Simulation summary

r2SCAN+D3(BJ) run on O1-NiO2 in P-3m1, -0.8% uniaxial strain along [1-100] finished: lowest optical phonon frequency at Γ (imaginary shown as negative) = 532.0 cm-1
PET-OMAD-S (machine-learned potential) run on Pd2AuZn3 in P4/mmm finished: lowest optical phonon frequency at Γ (imaginary shown as negative) = 61.24 cm-1
r2SCAN run on Ga5P2As2Sb in R3m, at 3 GPa finished: lowest optical phonon frequency at Γ (imaginary shown as negative) = 39.99 cm-1
PBEsol run on Ta2NbWRu2 in Cmmm, ε_[001] = +1.5%, uniaxial finished: lowest optical phonon frequency at Γ (imaginary shown as negative) = 101.2 cm-1
PET-OMat-S (machine-learned potential) run on Cu3In2ScO6 in C2/m finished: lowest optical phonon frequency at Γ (imaginary shown as negative) = 63.42 cm-1, average κL at 300 K = 11.38 W/(m K), κl,avg (300 K, no isotope scattering) = 11.52 W/(m K)
rVV10 run on 1T-HfS2 in P-3m1, +3% shear strain between [1-100] and [11-20] finished: lowest optical phonon frequency at Γ (imaginary shown as negative) = 131.5 cm-1, average κL at 300 K = 10.18 W/(m K), κL perpendicular to c at 300 K = 13.73 W/(m K), κl,avg (300 K, no isotope scattering) = 10.23 W/(m K)
HSE06 run on HfAg2 in P4/nmm finished: lowest optical phonon frequency at Γ (imaginary shown as negative) = 63.53 cm-1
r2SCAN run on Rh2Cu3 in R-3m finished: lowest optical phonon frequency at Γ (imaginary shown as negative) = 70.51 cm-1
PBEsol run on MgCd4S3Te2 in R3m finished: lowest optical phonon frequency at Γ (imaginary shown as negative) = 20.58 cm-1
PET-OMat-S (machine-learned potential) run on Ni5PdCu2 in I4/mmm finished: lowest optical phonon frequency at Γ (imaginary shown as negative) = 105.4 cm-1
r2SCAN run on K2GeF2Cl4 in I4/mmm finished: lowest optical phonon frequency at Γ (imaginary shown as negative) = -49.34 cm-1, mean clamped-ion dielectric constant = 2.471, mean long-wavelength refractive index = 1.572, double refraction (ne − no) = -0.104
PBEsol run on HfZr2 in P6/mmm finished: lowest optical phonon frequency at Γ (imaginary shown as negative) = 89.82 cm-1, basal-plane resistivity due to electron-phonon scattering at 300 K = 31.46 uOhm cm, ρph(300 K) along c = 26.17 uOhm cm, electron-phonon interaction constant lambda = 0.424, electron MFP at 300 K = 5.075 nm
PBEsol run on Zn7Se2Te5 in R3m finished: lowest optical phonon frequency at Γ (imaginary shown as negative) = 24.41 cm-1
PBEsol run on CsSnGaF6 in P1 finished: lowest optical phonon frequency at Γ (imaginary shown as negative) = 44.27 cm-1, mean clamped-ion dielectric constant = 2.509, mean long-wavelength refractive index = 1.584
HSE06 run on InB3P3As in P3m1 finished: lowest optical phonon frequency at Γ (imaginary shown as negative) = 35.63 cm-1
HSE06 run on BaAu2Ga2 in I4/mmm finished: lowest optical phonon frequency at Γ (imaginary shown as negative) = 56.20 cm-1
r2SCAN run on Ta8Pd in I4/mmm finished: lowest optical phonon frequency at Γ (imaginary shown as negative) = 90.70 cm-1
r2SCAN run on InAl4Sb5 in I-4 finished: lowest optical phonon frequency at Γ (imaginary shown as negative) = 69.16 cm-1, average κL at 300 K = 20.62 W/(m K), κL perpendicular to c at 300 K = 20.96 W/(m K), c-axis phonon thermal conductivity κph at T = 300 K = 19.95 W/(m K), κl,avg (300 K, no isotope scattering) = 20.92 W/(m K)
MACE-MPA-0 (machine-learned potential) run on MgSc2In in Pmmm finished: lowest optical phonon frequency at Γ (imaginary shown as negative) = 105.1 cm-1
PBEsol run on TiV2MoO6 in R3, +2.4% biaxial strain in the (11-20) plane finished: lowest optical phonon frequency at Γ (imaginary shown as negative) = 165.2 cm-1
MACE-MPA-0 (machine-learned potential) run on Mg3Cd3Zn2O8 in P4mm finished: lowest optical phonon frequency at Γ (imaginary shown as negative) = 46.91 cm-1
PET-OMat-S (machine-learned potential) run on Fe2Co in P-3m1, (0001) biaxial strain, ε∥ = +3%, ε⊥ = 0 finished: lowest optical phonon frequency at Γ (imaginary shown as negative) = 172.2 cm-1
HSE06 run on AlB2-type vanadium diboride in P6/mmm finished: lowest optical phonon frequency at Γ (imaginary shown as negative) = 494.0 cm-1
HSE06 run on BeCd2O3 in Imm2, biaxial ε∥ = -2.4%, (001) plane finished: lowest optical phonon frequency at Γ (imaginary shown as negative) = 63.22 cm-1